DFT results

| Compound | Symmetry | Theory | Result |
|---|---|---|---|
| hexagonal Hf6CoGa2 | P-62m | DFT (r2SCAN) | theoretical density 12.28 g/cm³; energy relative to competing phases 11 meV/atom; cohesive energy per atom 5.79 eV per atom |
| triclinic LaBN2 | P-1 | hybrid DFT (HSE06) | computed Eg^dir 3.41 eV |
| Zn2TeSe | R3m | DFT (r2SCAN) | lattice contribution to the thermal conductivity at 300 K, maximized over direction (Boltzmann equation, r2SCAN functional) 11.47 W/mK; relative increase in r²SCAN κ_lat at T = 300 K on removing phonon-isotope scattering 4.49 % |
| cubic Zr2Co6B | Fm-3m | DFT (r2SCAN) | theoretical density 8.54 g/cm³; energy relative to competing phases 87 meV/atom; cohesive energy per atom 5.35 eV per atom; density of states at the Fermi level 0.36 per eV per atom |